Calculated properties

With r2SCAN meta-GGA, we obtain for Al3Ga2CuY3 (No. 189) a Drude plasma energy ħΩ_p of 3.30 eV, an rms band velocity at the Fermi level of 4.19 ×10⁵ m/s, a figure of merit ρ_0λ of 19.9 ×10⁻¹⁶ Ω m², a minimum plasma frequency of 2.79 eV, an ω_p,max of 3.52 eV and a resistivity–mean free path product along the best axis of 17.5 ×10⁻¹⁶ Ω m².

Calculations on In4Zn2Ca3 (No. 12) with r2SCAN meta-GGA yield a Drude plasma energy ħΩ_p of 3.37 eV, an rms band velocity at the Fermi level of 6.11 ×10⁵ m/s, a figure of merit ρ_0λ of 29.4 ×10⁻¹⁶ Ω m², a minimum plasma frequency of 2.82 eV, an ω_p,max of 4.13 eV and a resistivity–mean free path product along the best axis of 19.5 ×10⁻¹⁶ Ω m².

With r2SCAN meta-GGA, we obtain for Ga2Au6BaGe2 (No. 2) a Drude plasma energy ħΩ_p of 3.94 eV, an rms band velocity at the Fermi level of 6.66 ×10⁵ m/s, a figure of merit ρ_0λ of 22.8 ×10⁻¹⁶ Ω m², a minimum plasma frequency of 3.24 eV, an ω_p,max of 4.93 eV and a resistivity–mean free path product along the best axis of 16.7 ×10⁻¹⁶ Ω m².

With r2SCAN meta-GGA, we obtain for AuCo2Sc5 (No. 140) a Drude plasma energy ħΩ_p of 1.70 eV, an rms band velocity at the Fermi level of 1.89 ×10⁵ m/s, a figure of merit ρ_0λ of 34.7 ×10⁻¹⁶ Ω m², a minimum plasma frequency of 1.48 eV, an ω_p,max of 1.79 eV and a resistivity–mean free path product along the best axis of 31.8 ×10⁻¹⁶ Ω m².

With r2SCAN meta-GGA, we obtain for Ba5Al5P (P-6m2) a Drude plasma energy ħΩ_p of 0.89 eV, an rms band velocity at the Fermi level of 2.30 ×10⁵ m/s, a figure of merit ρ_0λ of 152 ×10⁻¹⁶ Ω m², a minimum plasma frequency of 0.77 eV, an ω_p,max of 0.94 eV and a resistivity–mean free path product along the best axis of 141 ×10⁻¹⁶ Ω m².

Calculations on MgSc2N (No. 63) with r2SCAN meta-GGA yield a Drude plasma energy ħΩ_p of 2.99 eV, an rms band velocity at the Fermi level of 3.10 ×10⁵ m/s, a figure of merit ρ_0λ of 19.0 ×10⁻¹⁶ Ω m², a minimum plasma frequency of 1.48 eV, an ω_p,max of 3.82 eV and a resistivity–mean free path product along the best axis of 12.3 ×10⁻¹⁶ Ω m².

Calculations on RhMnGe (No. 194) with r2SCAN meta-GGA yield a Drude plasma energy ħΩ_p of 5.98 eV, an rms band velocity at the Fermi level of 6.92 ×10⁵ m/s, a figure of merit ρ_0λ of 9.84 ×10⁻¹⁶ Ω m², a minimum plasma frequency of 5.79 eV, an ω_p,max of 6.34 eV and a resistivity–mean free path product along the best axis of 8.22 ×10⁻¹⁶ Ω m².

Calculations on Pd4CuAu4 (I4/mmm) with r2SCAN meta-GGA yield a Drude plasma energy ħΩ_p of 6.00 eV, an rms band velocity at the Fermi level of 6.28 ×10⁵ m/s, a figure of merit ρ_0λ of 10.2 ×10⁻¹⁶ Ω m², a minimum plasma frequency of 5.97 eV, an ω_p,max of 6.06 eV and a resistivity–mean free path product along the best axis of 9.90 ×10⁻¹⁶ Ω m².